Computed values

r2SCAN-D4//PBE0-D3(BJ) predicts that the gas-phase reaction cyclo[C(CH3)(SiI3)CHCHCHCH] → cyclo[C(CH2)CHCHCHCH] + SiHI3 (remark: not checked against measurements) has a molar reaction enthalpy at 298 K of 131.7 kJ/mol.

ωB97M(2)//PBE0-D3(BJ) predicts that the gas-phase reaction AlH2(NiPr2) → AlH3 + iPrN=CMe2 (remark: not checked against measurements) has an enthalpy change of the reaction at 298 K of 160.0 kJ/mol.

CCSD(T)//ωB97X-D3(BJ) gives the gas-phase insertion SiCl(CH3)3 + SiH2 → CH3Si(CH3)2SiH2Cl a ΔH of reaction at 298 K of -196.3 kJ/mol.

ωB97M-V//PBE0-D3(BJ) gives the gas-phase reaction AlH2Et → AlH3 + C2H4 (remark: not checked against measurements) an enthalpy change of the reaction at 298 K of 120.9 kJ/mol, a Gibbs free energy of reaction at 298 K and 1 bar of 85 kJ/mol, a Gibbs free energy of reaction at 500 K and 1 bar of 59 kJ/mol and a Gibbs free energy of reaction at 700 K and 1 bar of 34 kJ/mol.

r2SCAN-D4//PBE0-D3(BJ) gives the gas-phase reaction Al(CH2CHCH2)I2 → Al(CH2CHCH)I + HI (remark: not checked against measurements) a molar reaction enthalpy at 298 K of 235.5 kJ/mol.

PBE0-D3(BJ) predicts that the gas-phase reaction SiH3Cl → SiH2 + HCl has an enthalpy change of the reaction at 298 K of 322.8 kJ/mol and a reaction entropy ΔS_r (298 K, 1 bar) of 143 J/(mol K).

PBE0-D3(BJ)//ωB97X-D3(BJ) predicts that the gas-phase oxidative addition CoCp(CO) + NH3 → CoH(NH2)Cp(CO) (remark: the same calculation in ωB97M-V missed its lab check on transition metals' reaction enthalpies) has a ΔH of reaction at 298 K of 76.3 kJ/mol.

ωB97M-V//PBE0-D3(BJ) gives the gas-phase reaction ScCp2Cl → ScCpCl + Cp (remark: not checked against measurements; unsure, as CCSD(T) disagrees) a molar reaction enthalpy at 298 K of 403.1 kJ/mol.

CCSD(T)//ωB97X-D3(BJ) gives VOCl3 + AlH3 → VH(O)Cl2 + AlH2Cl (gas-phase ligand exchange) (remark: not checked against measurements) a ΔH of reaction at 298 K of -33.0 kJ/mol.

PBE0-D3(BJ) predicts that the gas-phase reaction MoF5 + NH3 → MoF4(NH2) + HF (remark: not checked against measurements) has an enthalpy change of the reaction at 298 K of -25.1 kJ/mol and a reaction entropy ΔS_r (298 K, 1 bar) of -19 J/(mol K).

optB88-vdW//PBE0-D3(BJ) gives the gas-phase reaction Zn(C2H5)(hfac) → Zn + CH3CH2OC(CF3)CHC(CF3)O (hfac: hexafluoroacetylacetonate) (remark: not checked against measurements) a molar reaction enthalpy at 298 K of 158.5 kJ/mol.

r2SCAN-D4//PBE0-D3(BJ) gives the gas-phase reaction RhF4 → RhF3 + F (remark: not checked against measurements) a molar reaction enthalpy at 298 K of 327.8 kJ/mol.

r2SCAN-D4//ωB97X-D3(BJ) predicts that the homogeneous gas-phase silylation step MoOCl3 + Si2H6 → MoO(SiH3)Cl2 + SiH3Cl (remark: not checked against measurements) has a ΔH of reaction at 298 K of -14.9 kJ/mol.

r2SCAN-D4//PBE0-D3(BJ) predicts that the gas-phase reaction Ti(CH3CH(CH3)O)4 → Ti(CH3CH(CH2)O)(CH3CH(CH3)O)2 + CH3CH(CH3)OH (remark: not checked against measurements) has a molar reaction enthalpy at 298 K of 225.9 kJ/mol.

ωB97M(2)//PBE0-D3(BJ) gives the gas-phase reaction CH3NHCN → CH3NCN + H (remark: not checked against measurements) a molar reaction enthalpy at 298 K of 385.3 kJ/mol.

PW6B95-D3(BJ)//ωB97X-D3(BJ) predicts that the gas-phase reaction Si(CH3)2(N(CH3)2)2 + Si(CH3)(OSiH3)3 → Si(CH3)3(N(CH3)2) + Si(OSiH3)3(N(CH3)2) (second reactant: a molecular model of a methyl; surface modeled: a low-k organosilicate) (remark: not checked against measurements) has a ΔH of reaction at 298 K of 7.0 kJ/mol.

r2SCAN-D4//ωB97X-D3(BJ) predicts that BCl3 + BH3 → BHCl2 + BH2Cl (gas-phase ligand exchange) (remark: not checked against measurements) has a ΔH of reaction at 298 K of -25.9 kJ/mol.

CCSD(T)//PBE0-D3(BJ) predicts that the gas-phase reaction SiI3CH2CHCH2 → SiI2CH2CHCH2 + I (remark: not checked against measurements) has a molar reaction enthalpy at 298 K of 293.9 kJ/mol.

r2SCAN-D4//PBE0-D3(BJ) predicts that the gas-phase reaction BH2(nPr) → BH3 + propene (remark: not checked against measurements) has an enthalpy change of the reaction at 298 K of 136.0 kJ/mol.

ωB97M-V//PBE0-D3(BJ) gives the gas-phase reaction Pt(acac)2 + H2O → Pt(OH)(acac) + Hacac (acac: acetylacetonato) (remark: not checked against measurements) an enthalpy change of the reaction at 298 K of 203.1 kJ/mol, a Gibbs free energy of reaction at 298 K and 1 bar of 179 kJ/mol, a Gibbs free energy of reaction at 500 K and 1 bar of 162 kJ/mol and a Gibbs free energy of reaction at 700 K and 1 bar of 145 kJ/mol.

ωB97M(2)//PBE0-D3(BJ) gives the gas-phase reaction cyclo[C(CH2CH3)(SiI3)CHCHCHCH] → EtCp + SiI3 (remark: not checked against measurements) a molar reaction enthalpy at 298 K of 282.5 kJ/mol.

ωB97M(2)//PBE0-D3(BJ) gives the gas-phase reaction InH2(OMe) → InH3 + HCHO (remark: not checked against measurements) an enthalpy change of the reaction at 298 K of 122.0 kJ/mol.

r2SCAN+rVV10//PBE0-D3(BJ) gives the gas-phase reaction cyclo[C(CH3)(SiH3)CHCHCHCH] → cyclo[CH(CH3)CHCHCHCH] + SiH2 (remark: not checked against measurements) a molar reaction enthalpy at 298 K of 265.7 kJ/mol.

ωB97M-V//ωB97X-D3(BJ) predicts that the gas-phase reaction SiCl4 + HCOOH → SiCl3OCHO + HCl has a ΔH of reaction at 298 K of 1.3 kJ/mol, a Gibbs free energy of reaction at 100 °C and 1 bar of 3.4 kJ/mol, a Gibbs free energy of reaction at 200 °C and 1 bar of 4.2 kJ/mol, a Gibbs free energy of reaction at 300 °C and 1 bar of 4.9 kJ/mol and a Gibbs free energy of reaction at 400 °C and 1 bar of 5.5 kJ/mol.